Simulation summary

bare Mo(110), reaction MoO2Cl2 → MoOCl2* + O* at a full inhibitor layer of butanal (bound by butanal → C4H7O* + ½ H2; 5.9 per nm²), 1.54 nm² cell, gas at 10 Pa / transition-state theory on rev-vdW-DF2//r2SCAN+rVV10 (remark: not checked against measurements; from a constrained structure, not a true saddle; the adsorbed precursor is ionized, so this holds only at about one per cell; the rate leaves out the wait in a deeper state, so may be far too fast; the top may be a constrained point on the way into the layer; with estimated vibrations) / log10 of the surface reaction rate constant relative to the adsorbed state, k in s⁻¹, T = 400 °C 1.3
trigonal Al3Cu2 (P-3m1), interstitial C atom / PBEsol + defect scattering theory (remark: not checked against measurements) / Tr(Δρ_0)/(3c) (c → 0) 25.1 μΩ cm per at.%
cubic boron arsenide, Si dopant on an As site, charge state -1, free-carrier scattering neglected, defect concentration 1 × 10²⁰ cm⁻³ / r2SCAN + T-matrix and Boltzmann transport (remark: this method missed its lab check on dopants that give free carriers) / mean inverse phonon lifetime at 1.5 THz from defect-induced force-constant changes alone 0.0021 ns⁻¹ / mean inverse phonon lifetime at 2 THz from defect-induced force-constant changes alone 0.0079 ns⁻¹ / mean inverse phonon lifetime at 3 THz from defect-induced force-constant changes alone 0.067 ns⁻¹ / mean inverse phonon lifetime at 4 THz from defect-induced force-constant changes alone 0.64 ns⁻¹ / mean inverse phonon lifetime at 6 THz from defect-induced force-constant changes alone 2.8 ns⁻¹ / mean inverse phonon lifetime at 8 THz from defect-induced force-constant changes alone 3.6 ns⁻¹
C (Fd-3m), Re on C's site, with the pure elements as reservoirs / hybrid DFT (HSE06) (remark: a hybrid suits this metal reservoir poorly; not checked against measurements) / energy of defect formation with the Fermi level at the gap centre 12.51 eV / most stable charge state with the Fermi level at midgap 0.00 e / formation energy (charge +1, Fermi level at VBM) 10.97 eV / formation energy (charge 0, Fermi level at VBM) 12.51 eV
Au_6 supported on non-terminated Si(100) with a p(2×2) buckled-dimer structure, not reacted with the substrate / HSE06+D3(BJ)//r2SCAN+rVV10 (remark: the same calculation in r2SCAN+rVV10 missed its lab check; a larger cell may hold a lower, longer shape; rests on an intact structure that is metastable against reacting with the surface) / energy of the heaped or upright form less the flat-lying form 0.97 eV
HfO2 on In3GaZn2O8 (both amorphous), O atom (bonded to 1 H at 0.99 Å, 1 Ga at 2.08 Å, 1 In at 2.27 Å and 1 Hf at 2.33 Å; bonded to the added H; 2.0 Å into the amorphous In3GaZn2O8 from the interface) at N on O's site with added H (charge +3; spin moment 1 μB; 1.8 Å into the amorphous In3GaZn2O8 from the interface) in a stack / hybrid DFT (HSE06) (remark: one small model of the interface; includes a wider rearrangement of the stack; atoms move off their sites; a lower structure may be missing) / q_O (IAO, ground state) -0.74 e
bare W(110), tricarbonyl(cycloheptatriene)molybdenum adsorbed on a full inhibitor layer of (dimethylamino)trimethylsilane (bound by SiMe3(NMe2) → SiC5H14N* + ½ H2; 2.0 per nm²), 1.48 nm² cell, gas at 10 Pa / transition-state theory on optB88-vdW//r2SCAN+rVV10 (remark: not checked against measurements; with estimated vibrations) / lg θ_eq for molecular adsorption at 250 °C, with no reactions considered -7.2
gaseous Nb(NH2)2⁻, triplet, anion of: diamidoniobium / PBE0-D3(BJ)//ωB97X-D3(BJ) / E_el(quintet) − E_el(triplet) 0.05 eV